DFT results

Q: What does AM05+U give for Zr substituting for Y in Y3Pt2Au3 (P31m) (1 in 9)?
A: The density of states within about 0.4 eV of the Fermi level is 0.575 states/eV per atom.

Q: What does r2SCAN give for a neutral Ni vacancy in NiPS (Pca21, No. 29) (24 atoms per supercell)?
A: The density of states within about 0.4 eV of the Fermi level is 0.447 states/eV per atom.

Q: What does HSE06 give for Cd4Si3GeP4As4 (P1)?
A: The density is 4.678 g/cm³, the mean distance to the nearest neighbour is 2.364 Å, the lattice constant a is 6.782 Å, the lattice constant b is 6.787 Å, the lattice constant c is 8.236 Å and the mean distance from Si to its 4 nearest neighbours is 2.310 Å.

Q: What does r2SCAN+SOC give for an Ag-for-In substitution in La2InBi5 (Cmmm, No. 65) (on 1 of 4 sublattice sites)?
A: The density of states within about 0.4 eV of the Fermi level is 0.599 states/eV per atom.

Q: What does PBEsol give for TiWGe2Si2 (F222, No. 22)?
A: The density of states within about 0.4 eV of the Fermi level is 0.400 states/eV per atom, the shear modulus (Hill average) is 104.9 GPa, the Young's modulus (Hill average) is 260.7 GPa, the Poisson's ratio (Hill average) is 0.242, the longitudinal speed of sound in a polycrystal is 6.072 km/s and the transverse speed of sound in a polycrystal is 3.542 km/s.

Task: estimate the PBEsol result for an Ag-for-Pd substitution in Zr3PtPd2Zn3 (P31m, No. 157) (on 1 of 6 sublattice sites).
Answer: density of states within about 0.4 eV of the Fermi level 0.709 states/eV per atom

Task: estimate the PBEsol result for the (10-10) surface of PbSnPo2 (R-3m) (8.0 Å film).
Answer: surface energy 0.37 J/m2

Task: estimate the r2SCAN+rVV10 result for Mg2Cd3S4Te (R3m, No. 160).
Answer: volume 26.0 Å³/atom